DFT results

Within r²SCAN, MnAlSi2 (Cmcm) is found to have a density of 4.50 g/cm³, an energy above competing phases of 85 meV/atom, a cohesive energy of 4.19 eV/atom and a states at Fermi level of 0.03 per eV per atom.
Within r²SCAN, Fe2ZnGa3Ge2 (P21/c) is found to have a shear modulus of 73 GPa and a Young's modulus of 181 GPa.
YAl3S6 (P4/ncc, no. 130) was studied in r²SCAN+rVV10, where its energy of formation equals -1.50 eV per atom.
Within r²SCAN+U, Zn2Ti2O5 (P2/m, no. 10) (remark: the magnetic order is undecided) is found to have a largest atomic moment of 0.65 μB, a magnetisation of 0.14 T and a size of the spin polarisation at Fermi level of 69 %.
LuAl3O6 (Pbca, no. 61) was studied in r²SCAN, where its energy of formation equals -3.40 eV per atom.
Within r²SCAN+rVV10, TlTiF5 (Pnma) is found to have an energy of formation of -3.26 eV per atom.
Ti2CrSn4 (Pbcm, no. 57) was studied in r²SCAN, where its largest atomic moment equals 3.61 μB, its magnetisation equals 0.00 T, its size of the spin polarisation at Fermi level equals 0.00 % and its lead of parallel spins over the best other order equals -234 meV per magnetic atom.
Within r²SCAN+U, ErNi2ScO5 (Cmcm, no. 63) is found to have an energy of formation of -2.71 eV per atom.
Within r²SCAN, NbVMn6 (P4/mmm) is found to have a net moment of 0.28 μB per atom.
Be3WN4 (Pmc2_1, no. 26) was studied in HSE, where its calculated band gap equals 1.20 eV.
Pd2Ir2S5 (Pna2_1, no. 33) was studied in r²SCAN+rVV10, where its net moment equals 0.00 μB per atom.
Within r²SCAN, Sr3WP4 (Pnma) is found to have an energy of formation of -1.02 eV per atom.
Ca2RhSi (Cc, no. 9) was studied in r²SCAN, where its net moment equals 0.00 μB per atom.
Ni2O(SO4)2·9H2O (P1, no. 1) was studied in r²SCAN+rVV10, where its density equals 2.42 g/cm³ and its cohesive energy equals 3.85 eV/atom.
BaMo2O7 (P-1, no. 2) (no spin) was studied in r²SCAN, where its energy of formation equals -2.46 eV per atom.
Zn2HfO4 (Pbcn, no. 60) was studied in r²SCAN, where its energy of formation equals -2.44 eV per atom.
Within r²SCAN+rVV10, CoZn2Sn (P4_2/mnm, no. 136) is found to have a shear modulus of 53 GPa and a Young's modulus of 136 GPa.
Within r²SCAN+U, NaFeGa4O8 (Pm, no. 6) is found to have a calculated band gap of 2.57 eV.
Within r²SCAN, Hf10MnSb5 (I422, no. 97) is found to have an energy of formation of -0.52 eV per atom.
Sn3O4 (P2_1/c, no. 14) was studied in r²SCAN+rVV10, where its shear modulus equals 35 GPa and its Young's modulus equals 81 GPa.
CuIn2Ge2N5 (Pbcn, no. 60) was studied in r²SCAN, where its net moment equals 0.00 μB per atom.
NiFeAl2S5 (R3m, no. 160) was studied in r²SCAN+rVV10, where its calculated least direct gap equals 0.64 eV.
Within r²SCAN, Ag2Zn2O5 (P1, no. 1) is found to have a density of 5.97 g/cm³, an energy above competing phases of 55 meV/atom and a cohesive energy of 3.29 eV/atom.
BaGa2TiO6 (C2/m, no. 12) was studied in r²SCAN, where its energy of formation equals -2.72 eV per atom.
Within r²SCAN, SmAgUO5 (P2_1/c, no. 14) is found to have a volume of 15.1 Å³ per atom.
NiCuCd2Zn2 (C2/m, no. 12) was studied in HSE, where its bulk modulus in HSE06 equals 97 GPa, its shear modulus in HSE06 equals 42 GPa and its Young's modulus in HSE06 equals 110 GPa.
Nb2SeS2 (C222_1, no. 20) was studied in optB88-vdW, where its density equals 5.64 g/cm³.
Within r²SCAN, Sr2HfRuO6 (I4/m, no. 87) is found to have an energy of formation of -2.84 eV per atom.
GaTiAsO6 (P2_1/c, no. 14) was studied in r²SCAN+rVV10, where its net moment equals 0.00 μB per atom.
Within r²SCAN, BaCaAuAs2 (Cmc2_1, no. 36) (no spin) is found to have an energy of formation of -0.95 eV per atom.
RaOs2O6 (P-31m) was studied in r²SCAN, where its calculated band gap equals 0.87 eV.
Ti6CuGa (Pmm2, no. 25) was studied in r²SCAN, where its density equals 5.42 g/cm³, its energy above competing phases equals 100 meV/atom, its cohesive energy equals 4.47 eV/atom and its states at Fermi level equals 0.81 per eV per atom.